Simulation summary

Si0.5Mg0.4Li0.1O1.45 glass; r2SCAN+rVV10 (remark: a learned potential made the glass); Cahill-Pohl minimum thermal conductivity at 300 K: 1.2 W/(m K); Cahill-Pohl lower limit to the thermal conductivity at high T: 1.4 W/(m K); vL: 6.23 km/s; transverse sound velocity vt: 3.50 km/s
Ta0.75La0.19Zn0.06O2.22 glass; r2SCAN with HSE06's shift (remark: a learned potential made the glass); calculated band gap energy by the Tauc method: 4.834 eV; index of refraction at 633 nm: 2.065
Te0.56Ge0.44 glass; r2SCAN+rVV10 (remark: a learned potential made the glass); density: 5.463 g/cm^3; tensile modulus: 26.449 GPa; CN_avg: 2.933; average bond length: 2.708 Å; formation energy per atom (E_form): 0.059 eV/atom
In0.45Zn0.32Ge0.23O1.46 glass; r2SCAN+rVV10 (remark: a learned potential made the glass; this method failed its lab check; its conductivities tend to be low); thermal conductivity at 600 K from Allen-Feldman theory: 0.789 W/(m K)